PtIrGeSi3 [No. 8]
functional: r2SCAN meta-GGA
length of lattice vector a: 7.042 Å
b: 4.077 Å
lattice parameter c: 7.132 Å
density: 9.367 g/cc
average nearest-neighbor distance ⟨dNN⟩: 2.470 Å
mean bond length at the Pt site for 8-fold coordination: 2.516 Å

Hf2CuZn6 [No. 164], neutral missing zinc atom, 27-atom cell, from the pure elements
functional: HSE06 hybrid DFT
remark: doubtful: it includes the strain energy of another functional's geometry
energy of formation: 0.66 eV

HfFe2Ge [No. 225]
functional: DFT (PBEsol)
polycrystalline longitudinal sound velocity: 5.608 km s⁻¹
polycrystalline transverse sound velocity: 3.107 km s⁻¹
Debye temperature (elastic): 439.6 K

Zr3TiWSi3 [P-6c2], Sc substituting for Zr, 1 in 12
functional: r2SCAN+SOC
electronic density of states near the Fermi level (within about 0.4 eV): 0.518 states/eV per atom

ZrNbTi6Si8 [No. 10], neutral missing titanium atom (site 4 of 4), 32-atom cell
functional: HSEsol
electronic density of states near the Fermi level (within about 0.4 eV): 0.421 states/eV per atom

Hg7STe6 [No. 119]
functional: HISS
computed max. energy gap near EF: 0.231 eV
computed E_LUMO − E_HOMO: 0.231 eV

ScHf4N4 [No. 87]
functional: PET-OMat-S (machine-learned potential)
lowest zone-centre optic mode frequency (negative when imaginary): 141.7 cm-1

Zr2PdPtGe2 [No. 26]
functional: optB88-vdW
computed band gap: 0.00 eV